First-principles data

1. non-crystalline lanthanum aluminum barium oxynitride (La0.61Al0.29Ba0.1O0.866N0.389): r2SCAN+rVV10 (remark: a learned potential made the glass) harmonic vibrational heat capacity per unit mass at 500 K 0.409 kJ/(kg K), harmonic vibrational heat capacity per unit mass at 600 K 0.420 kJ/(kg K)
2. non-crystalline aluminum lanthanum oxynitride (Al0.95La0.05O0.6N0.6): r2SCAN+rVV10 (remark: a learned potential made the glass) harmonic vibrational heat capacity per unit mass at 100 K 0.190 kJ/(kg K), harmonic vibrational heat capacity per unit mass at 150 K 0.345 kJ/(kg K), harmonic vibrational heat capacity per unit mass at 200 K 0.487 kJ/(kg K), harmonic vibrational heat capacity per unit mass at 250 K 0.605 kJ/(kg K), harmonic vibrational heat capacity per unit mass at 300 K 0.699 kJ/(kg K), harmonic vibrational heat capacity per unit mass at 400 K 0.828 kJ/(kg K)
3. non-crystalline Al0.52Ca0.35Si0.13O1.39: r2SCAN+rVV10 (remark: a learned potential made the glass) harmonic vibrational heat capacity per unit mass at 100 K 0.277 kJ/(kg K), harmonic vibrational heat capacity per unit mass at 150 K 0.439 kJ/(kg K), harmonic vibrational heat capacity per unit mass at 200 K 0.571 kJ/(kg K), harmonic vibrational heat capacity per unit mass at 250 K 0.675 kJ/(kg K), harmonic vibrational heat capacity per unit mass at 300 K 0.756 kJ/(kg K), harmonic vibrational heat capacity per unit mass at 400 K 0.868 kJ/(kg K)
4. a-Fe0.71P0.18Mo0.06B0.05: r2SCAN meta-GGA (remark: a learned potential made the glass) harmonic vibrational heat capacity per unit mass at 100 K 0.239 kJ/(kg K), harmonic vibrational heat capacity per unit mass at 150 K 0.332 kJ/(kg K), harmonic vibrational heat capacity per unit mass at 200 K 0.384 kJ/(kg K), harmonic vibrational heat capacity per unit mass at 250 K 0.414 kJ/(kg K), harmonic vibrational heat capacity per unit mass at 300 K 0.433 kJ/(kg K), harmonic vibrational heat capacity per unit mass at 400 K 0.454 kJ/(kg K)
5. amorphous Ge6Te83Se11: r2SCAN+rVV10 (remark: a learned potential made the glass) harmonic vibrational heat capacity per unit mass at 100 K 0.175 kJ/(kg K), harmonic vibrational heat capacity per unit mass at 150 K 0.192 kJ/(kg K), harmonic vibrational heat capacity per unit mass at 200 K 0.199 kJ/(kg K), harmonic vibrational heat capacity per unit mass at 250 K 0.203 kJ/(kg K), harmonic vibrational heat capacity per unit mass at 300 K 0.205 kJ/(kg K), harmonic vibrational heat capacity per unit mass at 400 K 0.207 kJ/(kg K)
6. amorphous HfTiO4: r2SCAN+rVV10 (remark: a learned potential made the glass) harmonic vibrational heat capacity per unit mass at 100 K 0.145 kJ/(kg K), harmonic vibrational heat capacity per unit mass at 150 K 0.228 kJ/(kg K), harmonic vibrational heat capacity per unit mass at 200 K 0.294 kJ/(kg K), harmonic vibrational heat capacity per unit mass at 250 K 0.344 kJ/(kg K), harmonic vibrational heat capacity per unit mass at 300 K 0.381 kJ/(kg K), harmonic vibrational heat capacity per unit mass at 400 K 0.428 kJ/(kg K)
7. non-crystalline Se0.5Sb0.2S0.16Ge0.14: r2SCAN+rVV10 (remark: a learned potential made the glass) harmonic vibrational heat capacity per unit mass at 500 K 0.308 kJ/(kg K), harmonic vibrational heat capacity per unit mass at 600 K 0.310 kJ/(kg K)
8. non-crystalline Ti0.68Zr0.32Ox: r2SCAN+rVV10 (remark: a learned potential made the glass) harmonic vibrational heat capacity per unit mass at 100 K 0.210 kJ/(kg K), harmonic vibrational heat capacity per unit mass at 150 K 0.343 kJ/(kg K), harmonic vibrational heat capacity per unit mass at 200 K 0.448 kJ/(kg K), harmonic vibrational heat capacity per unit mass at 250 K 0.527 kJ/(kg K), harmonic vibrational heat capacity per unit mass at 300 K 0.586 kJ/(kg K), harmonic vibrational heat capacity per unit mass at 400 K 0.661 kJ/(kg K)
9. non-crystalline Hf0.8Ba0.2Ox: r2SCAN+rVV10 (remark: a learned potential made the glass) harmonic vibrational heat capacity per unit mass at 100 K 0.125 kJ/(kg K), harmonic vibrational heat capacity per unit mass at 150 K 0.179 kJ/(kg K), harmonic vibrational heat capacity per unit mass at 200 K 0.220 kJ/(kg K), harmonic vibrational heat capacity per unit mass at 250 K 0.251 kJ/(kg K), harmonic vibrational heat capacity per unit mass at 300 K 0.273 kJ/(kg K), harmonic vibrational heat capacity per unit mass at 400 K 0.301 kJ/(kg K)
10. non-crystalline Se0.53Ge0.29Si0.18: r2SCAN+rVV10 (remark: a learned potential made the glass) harmonic vibrational heat capacity per unit mass at 100 K 0.228 kJ/(kg K), harmonic vibrational heat capacity per unit mass at 150 K 0.279 kJ/(kg K), harmonic vibrational heat capacity per unit mass at 200 K 0.309 kJ/(kg K), harmonic vibrational heat capacity per unit mass at 250 K 0.326 kJ/(kg K), harmonic vibrational heat capacity per unit mass at 300 K 0.337 kJ/(kg K), harmonic vibrational heat capacity per unit mass at 400 K 0.349 kJ/(kg K)
11. non-crystalline BaO-Bi2O3-SiO2 (molar ratio 28.7:27.9:43.3): r2SCAN+rVV10 (remark: a learned potential made the glass) harmonic vibrational heat capacity per unit mass at 100 K 0.161 kJ/(kg K), harmonic vibrational heat capacity per unit mass at 150 K 0.214 kJ/(kg K), harmonic vibrational heat capacity per unit mass at 200 K 0.254 kJ/(kg K), harmonic vibrational heat capacity per unit mass at 250 K 0.284 kJ/(kg K), harmonic vibrational heat capacity per unit mass at 300 K 0.307 kJ/(kg K), harmonic vibrational heat capacity per unit mass at 400 K 0.339 kJ/(kg K)
12. non-crystalline Hf0.83Ta0.17Ox: r2SCAN+rVV10 (remark: a learned potential made the glass) harmonic vibrational heat capacity per unit mass at 500 K 0.323 kJ/(kg K), harmonic vibrational heat capacity per unit mass at 600 K 0.334 kJ/(kg K)
13. non-crystalline Zn0.65Ga0.2Ge0.15O1.25: r2SCAN+rVV10 (remark: a learned potential made the glass) harmonic vibrational heat capacity per unit mass at 100 K 0.230 kJ/(kg K), harmonic vibrational heat capacity per unit mass at 150 K 0.327 kJ/(kg K), harmonic vibrational heat capacity per unit mass at 200 K 0.400 kJ/(kg K), harmonic vibrational heat capacity per unit mass at 250 K 0.455 kJ/(kg K), harmonic vibrational heat capacity per unit mass at 300 K 0.496 kJ/(kg K), harmonic vibrational heat capacity per unit mass at 400 K 0.548 kJ/(kg K)
14. non-crystalline S0.49Se0.27Ge0.13Te0.11: r2SCAN+rVV10 (remark: a learned potential made the glass) harmonic vibrational heat capacity per unit mass at 500 K 0.398 kJ/(kg K), harmonic vibrational heat capacity per unit mass at 600 K 0.402 kJ/(kg K)
15. non-crystalline Ta0.55Al0.25La0.13Si0.07O2.08: r2SCAN+rVV10 (remark: a learned potential made the glass) harmonic vibrational heat capacity per unit mass at 100 K 0.144 kJ/(kg K), harmonic vibrational heat capacity per unit mass at 150 K 0.214 kJ/(kg K), harmonic vibrational heat capacity per unit mass at 200 K 0.269 kJ/(kg K), harmonic vibrational heat capacity per unit mass at 250 K 0.312 kJ/(kg K), harmonic vibrational heat capacity per unit mass at 300 K 0.345 kJ/(kg K), harmonic vibrational heat capacity per unit mass at 400 K 0.390 kJ/(kg K)
16. amorphous Sb17Ge9Se74: r2SCAN+rVV10 (remark: a learned potential made the glass) harmonic vibrational heat capacity per unit mass at 500 K 0.286 kJ/(kg K), harmonic vibrational heat capacity per unit mass at 600 K 0.288 kJ/(kg K)